Calculated properties

Calculations on benzene adsorbed on α-quartz SiO2(0001) with 9.7 geminal silanols per nm² (adsorbed without dissociation, 0.70/nm²) with r²SCAN+rVV10 yield a shortest nonbonded distance from adsorbate H to surface O of 2.78 Å.